crystal & case & theory & remark & result \\
\hline
a-In–Ga–Zn–O with cation ratio In:Ga:Zn = 1:1:2 & O atom (bonded to 2 Ga and 1 Zn; 2.54 Å from the defect) at interstitial H (charge -1; as H on metal; nearest metals Ga at 1.7 Å, In at 1.9 Å, Zn at 2.8 Å, Zn at 2.9 Å and Zn at 3.2 Å) & LAK on r2SCAN geometries & such values missed their lab check; a learned potential made the glass; usually not the lowest form at this charge & quadrupole coupling C_Q of ¹⁷O 4.72 MHz \\
amorphous oxide of In and Ga in the atomic ratio 1:2 & In atom (bonded to 4 O and 1 H; to 5 O without the defect; 2.12 Å from the defect) at an O vacancy with two H 3.5 and 4.1 Å away (charge 0; as two H on metals; the missing O was bonded to 1 In and 2 Ga; the metals nearest to the vacant site are Ga at 2.0 Å, In at 2.0 Å, Ga at 2.3 Å, In at 3.0 Å and In at 3.5 Å) & HSE06 on r2SCAN geometries & such values missed their lab check, which had only other elements; a learned potential made the glass; the sign means little, as η is near 1 & quadrupole coupling C_Q of ¹¹⁵In -244 MHz \\